Computed values

[r2SCAN meta-GGA] V2Os3Be (space group P-3m1), no spin: heat of formation = -0.4 eV/atom
[r2SCAN meta-GGA] PaRuAs2 (space group P4/nmm): heat of formation = -0.8 eV/atom
[r2SCAN+rVV10] LiSrCl3 (space group P6_3/m): heat of formation = -2.5 eV/atom
[r2SCANh] SrBe4O5 (space group P1): heat of formation = -3.0 eV/atom
[r2SCAN meta-GGA] CrNi3B5 (space group Cmcm), no spin: heat of formation = -0.2 eV/atom
[r2SCAN+rVV10] Li3InCl6 (space group C2): heat of formation = -1.8 eV/atom
[r2SCAN meta-GGA] MnCoAs (space group P63/mmc): heat of formation = -0.1 eV/atom
[r2SCAN+U] Na2ZnO2 (space group C2/c): heat of formation = -1.6 eV/atom; vs measured: Na2ZnO2 (phase not stated): formation enthalpy -188 kcal/mol (298 K)
[HSEsol] Cs2LuBr5 (space group Pnma): heat of formation = -2.1 eV/atom
[r2SCAN+rVV10] TaWSeS3 (space group Pm): heat of formation = -1.0 eV/atom
[r2SCAN meta-GGA] Sr4PbCeO8 (space group P2/m): heat of formation = -2.8 eV/atom
[r2SCAN meta-GGA] NaAg(NO2)2 (space group Pmm2): heat of formation = -0.5 eV/atom